Computed values

Compound & Space group & Case & Theory & Remark & Result \\
\hline
SrSiO3 & Pna21 & (010) surface, 16.9 Å film & r2SCAN+D3(BJ)-ATM & - & IP 5.67 eV \\
GaMg$_3$Ca$_2$ & R$\bar{3}$m & neutral Ga-on-Mg antisite (Ga$_{Mg}$), 24-atom supercell & AM05 & - & mean density of states in a window of roughly ±0.4 eV centred on E$_F$ 0.599 states/eV per atom \\
YCu2O4 & I41/a & - & PBEsol+DMFT & - & maximum PM-phase persistent d-shell moment 0.324 μ_B; max. d-shell μ$_{inst}$ 0.863 μ_B \\
GaNiZr$_4$(101) slab & P4/mcc & 4.1 Å slab & PET-OMat-S (machine-learned potential) & - & surface energy per unit area 1.62 J m⁻² \\
Rh3Ni4 & - & (001) film, about 12 Å thick ({100} on the underlying cubic axes) & HSE & - & net spin moment 1.00 Bohr magnetons per atom \\
CoMnCrSi(110) slab & F$\bar{4}$3m & 4.0 Å slab & HSE & - & calculated band-gap energy 0.00 eV \\
Ba$_2$PN$_3$ & P$\bar{1}$ & - & GGA-PBEsol & doubtful & hole eff. mass (directional harmonic avg.) 1.514 m0 \\
β-PbO2 & P42/mnm & Se substituting for O, 1 in 16 & LAK & doubtful: it includes the strain energy of another functional's geometry & substitution energy 2.99 eV \\
ordered ScSe$_{0.25}$S$_{0.75}$ & Cmmm & neutral S-on-Se antisite (S$_{Se}$), 32-atom cell, μ$_i$ = μ$_i$(pure element) & DFT-LDA & doubtful: it includes the strain energy of another functional's geometry & E$_{form}$ -0.57 eV \\
WMo3Se5Te3 & Pm & neutral W-on-Te antisite (site 3 of 3), 24-atom cell & DFT-LDA & doubtful: the moment doesn't fit the electron count, so bands are partly filled on this k-mesh & total spin moment per cell 0.692 μ_B; maximum site-projected spin moment 0.259 μ_B \\
GaIn$_4$As$_3$Sb$_2$ & Cm & - & GGA-PBEsol & - & Voigt–Reuss–Hill shear modulus 25.42 GPa; modulus of elasticity (Hill average) 65.41 GPa; polycrystalline Poisson's ratio ν (Hill average) 0.286; Vickers hardness H$_V$ from an empirical formula 3.839 GPa; polycrystalline P-wave velocity 3.882 km s⁻¹; shear sound speed (polycrystalline) 2.124 km s⁻¹ \\
Mo2Ru4CuAl & R-3m & (11-20) surface, 4.3 Å film & r2SCAN+D3(BJ)+SOC & - & mean density of states in a window of roughly ±0.2 eV centred on E$_F$ 0.889 states/eV per atom \\
MgCdTe2 & P1 & Ga substituting for Cd (site 1 of 2), 1 in 8 & MACE-MPA-0 (machine-learned potential) & - & substitution energy 0.82 eV \\
HgRbCsTe & F$\bar{4}$3m & As on the Te site (As$_{Te}$), 1 in every 8 substituted & HSE & doubtful & calculated largest spacing between adjacent energy levels near the Fermi level 1.027 eV; calculated occupied-unoccupied gap 1.027 eV \\
GaIn$_4$P$_2$As$_3$ & P1 & - & HSE & - & calculated largest spacing between adjacent energy levels near the Fermi level 0.741 eV; calculated occupied-unoccupied gap 0.741 eV \\
Sn$_2$Si$_9$C & P3m1 & - & DFT-LDA & - & mean density of states in a window of roughly ±0.4 eV centred on E$_F$ 0.149 states/eV per atom \\